Computed values

crystal  symmetry  functional  remark  result
BaSrAsI  R3m  PET-OMat-S (machine-learned potential)  -  enthalpy of formation -1.51 eV per atom
ScZn₃InO₆  R3m  PET-MAD-S 1.6+D3(BJ) (machine-learned potential)  -  G_VRH 49.21 GPa; E_VRH 133.4 GPa; single-crystal elastic constant C11 244.0 GPa; single-crystal elastic constant C12 158.9 GPa; single-crystal elastic constant C13 92.55 GPa; single-crystal elastic constant C33 226.0 GPa
Ag₂SiSe₃  P2₁/c  HSE06  without LO-TO splitting  highest phonon wavenumber at q = 0 (without LO–TO splitting) 470 cm⁻¹
Ba₂ZnTe₂F₂  P-4m2  PBEsol  -  lowest zone-center optical phonon frequency (negative if imaginary) 60.19 cm⁻¹